DFT results

Formula & Space group & System & Method & Result \\
\hline
In4SeS3 & Cm & -1% biaxial strain in the (100) plane & LDA & energy relative to the unstrained cell 1.546 meV/atom; mean in-plane stress, positive in tension -0.966 GPa \\
monoclinic Hf1 Se1 Te1 & C2/m & at 6 GPa & SCAN+rVV10 & density of states within about 0.2 eV of the Fermi level 0.155 states/eV per atom \\